Simulation summary

According to r2SCAN on HSE06 geometries, the B_N–H_i complex in h-BN [P6_3/mmc] (at the measured lattice, charge 0, spin 1/2, about Cs symmetry, nucleus: B with 3 N at 1.44 to 1.45 Å, 3.96 Å from the atom with the most spin, mean of 2 alike) has a boron-11 quadrupole coupling constant (QCC) of 3.71 MHz and a net unpaired spin inside the atomic Voronoi polyhedron of 0.008 electrons.

According to HSE, B on Al's site next to C on N's site in wurtzite AlN [P63mc] (charge 0, spin 1/2, about C1 symmetry, nucleus: B with 1 C at 1.65 Å and 3 N at 1.66 to 1.69 Å, part of the defect, 1.65 Å from the atom with the most spin) has a boron-11 quadrupole coupling constant (QCC) of -1.10 MHz, a quadrupole asymmetry parameter of 0.17, a net unpaired spin inside the atomic Voronoi polyhedron of -0.009 electrons, a l = 0 projected spin population in the atom's PAW sphere of -0.004 electrons and an atomic p spin population ρp (PAW sphere) of -0.013 electrons.